Task: estimate the r2SCAN+rVV10 result for monoclinic Sn3MnO8 in No. 13.
Answer: calculated band gap Eg 2.1 eV

Q: What does HSE06 hybrid DFT give for tetragonal PaDyO4 in No. 141 (remark: 4f levels left out)?
A: The calculated band gap Eg is 4.5 eV.

Q: What does r2SCAN meta-GGA give for orthorhombic Cu2SO4 (copper(I) sulfate) in No. 70?
A: The calculated band gap Eg is 1.7 eV.

Task: estimate the HSE06 hybrid DFT result for cubic Mo3SeF24 in No. 225.
Answer: calculated band gap Eg 5.9 eV

Q: What does HSE06 hybrid DFT give for triclinic Rb4Nb4SbO24B7 in No. 1?
A: The calculated band gap Eg is 4.7 eV.

Task: estimate the HSE06 hybrid DFT result for In2TiO5 in Pnma.
Answer: calculated band gap Eg 3.7 eV

Task: estimate the r2SCAN meta-GGA result for HfZrFe4Si2 in P4/mmm.
Answer: calculated band gap Eg 0.8 eV

Task: estimate the HSE06+D3 result for SrAgCuSiTe4 in I-4.
Answer: calculated band gap Eg 0.8 eV

Task: estimate the HSE06 hybrid DFT result for trigonal Ga2Mg3Te4O18 in No. 150.
Answer: calculated band gap Eg 3.2 eV

Q: What does HSE06 hybrid DFT give for MoTe2OF5 in P-1?
A: The calculated band gap Eg is 1.7 eV.

Task: estimate the HSE06 hybrid DFT result for orthorhombic YCsSiS4 in No. 19.
Answer: calculated band gap Eg 4.0 eV
When YCsSiS4 (orthorhombic) is measured, the band gap is 3.8 eV.

Task: estimate the HSE06 hybrid DFT result for trigonal Nd6PbGe2S14 in No. 143 (remark: 4f levels left out).
Answer: calculated band gap Eg 1.9 eV